Computed values

Task: estimate the r2SCAN result for Y3Cu2Ag4 (C2/m, No. 12).
Answer: ⟨q_Bader⟩(Y) 1.67 e, ⟨q_Bader⟩(Cu) -0.69 e and ⟨q_Bader⟩(Ag) -0.91 e

Task: estimate the r2SCAN result for Ca2Pt8P (Amm2).
Answer: Fermi-level DOS projected onto Ca 3d orbitals (per eV per Ca atom) 0.093, Fermi-level DOS projected onto Pt 5d orbitals (per eV per Pt atom) 0.40 and Fermi-level DOS projected onto P 3p orbitals (per eV per P atom) 0.21